Computed values

When SiH2(NMe2)2 adsorbed on hydroxylated monoclinic HfO2(-111), with 2.3 terminal OH and 2.3 bridging OH per nm² (molecularly adsorbed at 0.76 per nm²) is calculated with HSE06-D3//r2SCAN+rVV10 (remark: not checked against measurements; a bond of the surface opens), the adsorption energy (negative if bound) is -1.73 eV.
When an O atom (bonded to 1 In, 1 Ga and 2 Zn; 2.34 Å from the defect) at an O vacancy holding two H (charge 0; as two H on metals; the missing O was bonded to 3 In and 1 Ga; nearest metals Ga at 1.8 Å, In at 2.3 Å, In at 2.7 Å, In at 2.7 Å and In at 3.4 Å) in amorphous phase of In-Ga-Zn-O with 3:1:1 cation stoichiometry is calculated with DFT-r2SCAN (remark: such values missed their lab check; a learned potential made the glass), the ¹⁷O C_Q is -2.02 MHz and the asymmetry η_Q of the quadrupole coupling tensor is 0.56.
We ran DFT-r2SCAN on hexagonal wurtzite Al₀.₆₇Sc₀.₃₃N having Be on 18.8% of its cation sites and compensating vacancies on 6.25% of its N sites (cell and ions relaxed to zero stress, single Al₂₃Sc₁₆Be₉N₄₅ SQS cell) and found that its c-axis longitudinal speed of sound under open-circuit conditions is 8.43 km s⁻¹.
We ran r2SCAN+rVV10 on the removal of one surface atom as Ru(g) on bare Ru(0001) following hydrogen adsorption, 1.3 × 10¹⁴ cm⁻² H added (surface area of 0.76 nm² per cell) (remark: not checked against measurements; an upper bound) and found that its energy of removal at the most favourable site found, using surface ligands where any are needed is 8.39 eV.
When HfCp2Cl2 adsorbed on β-Si3N4(0001) with 6.0 F and 6.0 NH per nm² (molecularly adsorbed at 0.67 per nm²) is calculated with HSE06-D3//r2SCAN+rVV10 (remark: not checked against measurements), the adsorption energy (negative if bound) is -0.82 eV.
When C at the coincidence interface of Ir(111) with TiN(001) (one solute atom per 1.02 nm², matched at 16:11 surface cells, rotated by 4.3°, TiN strained by 3.6% and 0.3%) is calculated with DFT-r2SCAN (remark: not checked against measurements; an idealized interface, with no sites tried inside the TiN), the segregation energy at the most stable site, relative to an interstitial site in bulk Ir (negative = favorable segregation) is -2.31 eV.
We ran DFT-HSE06 on the boron-hydrogen pair (B_Si–Hᵢ) in sinoite (disilicon dinitride oxide) (charge +1, spin 1/2, about C1 symmetry, nucleus: O with 2 Si at 1.61 to 1.64 Å, 2.77 Å from the atom with the most spin) and found that its ¹⁷O A_iso is -3.08 MHz, its anisotropic ¹⁷O hyperfine coupling constant b (A∥ = a + 2b) is -4.35 MHz, its electric quadrupole interaction constant eQV_zz/h of O-17 is -5.54 MHz, its asymmetry of the EFG tensor is 0.16, its atomic spin population (Voronoi partitioning) is 0.022 electrons and its s-projected spin magnetization within the atom's PAW sphere is 0.001 electrons.
When the reaction MoO2Cl2 → MoO2Cl* + Cl* on hydroxylated wz-ZnO(0001) slab with a bridging OH surface density of 5.6 nm⁻² (10 Pa gas pressure, 1.08 nm² cell) is calculated with transition-state theory on HSE06-D3(BJ)//r2SCAN+rVV10 (remark: r2SCAN+rVV10 missed its lab check on sticking probabilities; a higher saddle may lie on the way; a lower path may exist; includes a rearrangement of the surface; other bonds change too; the polar slab has an unscreened field), the Arrhenius activation energy of the surface reaction starting from the adsorbed state at 250 °C is 0.21 eV, the log10 of the first-order rate constant for reaction of the adsorbed species, in s⁻¹, at 250 °C is 10.6 and the log10(r_fwd / s⁻¹) per site at 250 °C, reverse reaction neglected is 4.2.
We ran harmonic transition-state theory on RPBE//rev-vdW-DF2 on the reaction CH₂CN* → CH₂* + CN* on Si-terminated IrSi(011) (axes b < a < c) (remark: the barrier may be far too high, as the path may not begin at the reactant's lowest pose) and found that its log10 of the forward rate coefficient in s⁻¹ at 200 °C is -4.7, its log10 of the forward rate coefficient in s⁻¹ at 300 °C is -1.7, its log10 of the forward rate coefficient in s⁻¹ at 400 °C is 0.4 and its log10 of the backward rate constant in site⁻¹ s⁻¹ at 300 °C and unit coverages is 4.7.
When a C atom (in C2F3O2; bonded to 3 F and C) of the adsorbed product of the step OH* + CF3COOH → O2CCF3* + H2O on hydroxylated MgO(111) (13.1 bridging OH/nm²) (adsorption density 1.09 nm⁻²) is calculated with PBEsol ΔSCF on r2SCAN+rVV10 geometries (remark: its lab check passed, but had no case like this; the product may have lower forms; less sure, as electrons probably drifted into a level that the hole pulls down), the C 1s core-level binding energy (CLBE, from the surface's pre-adsorption vacuum level, aligned to one measured peak) is 295.75 eV.
We ran scalar-relativistic Hartree-Fock on an isolated pair of neutral Ag and W atoms (lowest electronic state found, relative to the separate atoms) (remark: not checked against measurements) and found that its interatomic potential at 0.9 Å is 411.8 eV and its interatomic potential at 1 Å is 252.8 eV.
When the reaction Ru(tmm)(CO)3 → Ru(tmm)(CO)2* + CO (Ru(tmm)(CO)3 = tricarbonyl(trimethylenemethane)ruthenium) at a full inhibitor layer of aniline (bound by aniline + OH* → C6H6N* + H2O; 2.7 per nm²), less one molecule per cell, on amorphous TiO₂ with 4.1×10¹⁴ OH/cm² (A = 1.46 nm² per cell) is calculated with r2SCAN+rVV10 (remark: not checked against measurements; an unconfirmed saddle; one patch of a glass that a learned potential made), the apparent barrier (transition state vs. separated reactants) is 0.87 eV, the activation barrier relative to the adsorbed state is 1.65 eV and the TS energy on the inhibited surface relative to that on the uninhibited surface, each at its best site is -0.11 eV.
We ran PBEsol on r2SCAN geometries on one impact of a neutral 15 eV He atom on pristine tungsten (100) surface (incident along the normal, on a line that passes 1.87 Å from W at the top and 0.60 Å from W 1.5 Å below the top, slab at 0 K, at the moment of the greatest force on the projectile) (remark: not checked against measurements; one trajectory, not a mean) and found that its system potential energy measured from that of the unperturbed target and the free projectile is 10.90 eV.
When Sb on Si's site next to a vacancy of Si in diamond cubic Si (Fd-3m) (net spin 1 μB at charge 0 and 0 μB at charge -1, in a metastable form at charge 0) is calculated with HISS (remark: the spin is unsure; may be a broken-symmetry spin state; it has rearranged away from the named sites), the ΔQ (0/-1) is 9.46 amu^½ Å and the maximum atomic displacement between charge states 0 and -1 is 0.76 Å.
We ran DFT-HSE06 on La replacing Ti in the TiN(001)/m-HfO₂(010)/TiN(001) MIM stack (N = 9.4×10¹³ cm⁻², 1.0 Å from the electrode's outermost plane at interface 1, site with 5 N and 1 O bonds) (remark: one site in one model; includes a wider rearrangement of the stack; only its sign was checked against measurements) and found that its electron Schottky barrier shift (positive if the effective work function rises) is -0.14 eV.
We ran DFT-r2SCAN on wurtzite Al0.67Sc0.33N with B on 2.08% of the cation sites (stress-free, one quasi-random Al31Sc16BN48 cell, uniform polarization reversal through the layered hexagonal structure) and found that its spontaneous polarization P_s (half the switched charge along c) is 110.4 μC/cm².
We ran HSE06 on r2SCAN+rVV10 geometries on the (101̄0) 180° domain wall in wurtzite Ga₀.₈₁₅Sc₀.₁₈₅N (IDB* (zigzag) domain wall, one random supercell of 216 sites, no configurational averaging) (remark: not checked against measurements) and found that its domain wall formation energy (DWE) is 231 mJ/m² and its mean domain-wall motion barrier (rigid planar wall, one step) is 431 mJ/m².
When the reaction SiCl2F2* → SiCl2F* + F* on Si-terminated Mo5Si3(110) is calculated with rev-vdW-DF2, the Si-F separation at the saddle point for the dissociating bond is 1.72 Å, the absolute value of the transition-state imaginary frequency, frozen slab is 88 cm^-1, the total net Bader charge of the adsorbed species in the TS geometry is -0.37 e and the E_ZPE(TS) − E_ZPE(IS) is -0.04 eV.
We ran ωB97M-V/C-PCM//B3LYP-D4 with no outer waters on the electrochemical reduction of [TeO(OH)₅]⁻(aq) to [TeO₂(OH)]⁻(aq) + 3 H₂O by 2 e⁻ and 2 H⁺ (remark: the same calculation in ωB97M-V/SMD missed its lab check) and found that its standard electrode potential vs SHE is 0.91 V.
When CH3NCH2 adsorbed on Ni/Si-terminated NiSi(010) (axes b < a < c) is calculated with r2SCAN+rVV10//rev-vdW-DF2 (remark: the same calculation in rev-vdW-DF2 missed its lab check on binding energies), the Gibbs free energy change on adsorption (harmonic) at 200 °C and 10 Pa is -1.42 eV, the Gibbs free energy change on adsorption (harmonic) at 300 °C and 10 Pa is -1.14 eV and the Gibbs free energy change on adsorption (harmonic) at 400 °C and 10 Pa is -0.87 eV.
We ran r2SCAN-D4//ωB97X-D3(BJ) on gaseous MnO2F (name: fluorodioxomanganese) (remark: the singlet is spin-contaminated, so the true gap is probably about twice this; a ground state's spin is unsure) and found that its singlet–triplet electronic energy gap (E_S − E_T) is 0.22 eV.
When an O atom (bonded to 2 Ga and 1 Zn; 3.71 Å from the defect) at interstitial H (charge -1; as H on metal; nearest metals Zn at 1.6 Å, Zn at 1.8 Å, Ga at 2.8 Å, Ga at 3.0 Å and In at 3.1 Å) in non-crystalline InGaZnO₄ formed by cooling at 3 kelvin per picosecond is calculated with DFT-r2SCAN (remark: such values missed their lab check; a learned potential made the glass; usually not the lowest form at this charge), the ¹⁷O C_Q is 4.70 MHz and the asymmetry η_Q of the quadrupole coupling tensor is 0.44.
We ran DFT (LDA) on the polar Pca2₁ phase of ZrO₂ with 6.25 cat.% B and compensating vacancies on 1.56% of O sites (cell and ions relaxed to zero stress, single Zr₃₀B₂O₆₃ SQS cell) (remark: not checked against measurements) and found that its ε_∞ (mean) is 5.31.
We ran transition-state theory on rev-vdW-DF2//r2SCAN+rVV10 on the etch step (*GeH)(*Si)2SiH + HF(g) → (*Si)2SiHF + *GeH2 (HF breaking the Si-Ge dimer bond) on Si₀.₅Ge₀.₅(100)-2×1 with one H saturating the dangling bond of each dimer atom (silicon atom with starting bonds of 1.49 Å to hydrogen, 2.35 and 2.36 Å to silicon and 2.46 Å to germanium, losing the 2.46 Å bond, 1.22 nm² simulation cell) (remark: r2SCAN+rVV10 missed its lab check on barriers; one random arrangement of the alloy) and found that its common logarithm of the rate in s⁻¹ per empty site for crossing the barrier from the gas at 1 Torr and 25 °C is -14.8, its common logarithm of the rate in s⁻¹ per empty site for crossing the barrier from the gas at 1 Torr and 250 °C is -6.9, its common logarithm of the rate in s⁻¹ per empty site for crossing the barrier from the gas at 1 Torr and 600 °C is -2.6 and its common logarithm of the rate coefficient in s⁻¹ for crossing the barrier from the adsorbed state at 25 °C is -8.3.
When the removal of one chlorine atom from an isolated GeHCl₂ molecule to leave GeHCl is calculated with r2SCAN-D4//ωB97X-D3(BJ) (remark: not checked against measurements), the BDE(0 K) is 2.81 eV.
When w-AlN (variable-cell relaxation to zero stress) is calculated with DFT-HSE06 (remark: this method missed its lab check), the calculated E_g is 5.6 eV.
We ran ωB97X-D3(BJ) on gaseous GeHMe2 (name: hydridodimethylgermanium) and found that its stockholder (Hirshfeld) charge on Ge is 0.25 e, its q_Hirshfeld(terminal H on central Ge) is -0.07 e, its Hirshfeld charge q(CH3) of each methyl ligand is -0.09 e, its spin population (Hirshfeld) of the germanium atom is 0.76, its Hirshfeld spin population on the terminal H atom bonded to the central Ge is 0.06 and its Hirshfeld fragment spin population per methyl ligand is 0.09.
We ran r2SCAN+rVV10 on wurtzite GaN with B on 16.7% of the cation sites ((0001) film at -1% biaxial strain, one quasi-random Ga40B8N48 cell, single domain) (remark: not checked against measurements) and found that its stiffness matrix element C11 is 429 GPa, its stiffness matrix element C12 is 161 GPa, its stiffness matrix element C13 is 107 GPa, its stiffness matrix element C33 is 423 GPa and its stiffness matrix element C44 is 108 GPa.
When [HfF₃(OH)₂(H₂O)]− in water (singlet state, octahedral geometry) is calculated with ωB97M-V/SMD//B3LYP-D4 with 12 explicit outer waters, the Σq_IAO(outer H2O) is -0.23 e.
We ran B2GP-PLYP-D3(BJ)//ωB97X-D3(BJ) on the gas-phase ion-pair formation e⁻ + InMeF → InMe⁺ + F⁻ + e⁻ (remark: not checked against measurements) and found that its thermochemical onset at 0 K is 7.57 eV.
When gaseous AsH2(OEt) (name: ethoxyarsine) is calculated with r2SCAN-D4//ωB97X-D3(BJ) (remark: not checked against measurements; the ion is at best metastable), the adiabatic EA is -0.15 eV and the anion VDE is 0.88 eV.
When the dissociation of adsorbed SiBr₂N(CH₃)₂ into adsorbed N(CH₃)₂ and SiBr₂ on the Si-terminated (112) surface of tetragonal MoSi₂ is calculated with r2SCAN+rVV10//rev-vdW-DF2 (remark: the same calculation in rev-vdW-DF2 missed its lab check), the barrier height from the adsorbed reactant to the transition state is 0.35 eV.